Calculated properties

With HSE06-D3(BJ)//r²SCAN+rVV10, we obtain for the reaction Al* + F* + Sn(acac)2(g) → Al(acac)* + SnF(acac)(g) at a top Al atom (originally bonded to 3 F and 3 O) on fluorinated α-phase Al2O3(0001) with 10.2 F per square nanometre (in a rebuilt form of the surface, 1.37 nm² cell) (remark: not checked against measurements; the starting site has a lower form; the surface has many rebuilt forms, and lower ones may exist) a ligand uptake energy (negative = exothermic) of -1.94 eV.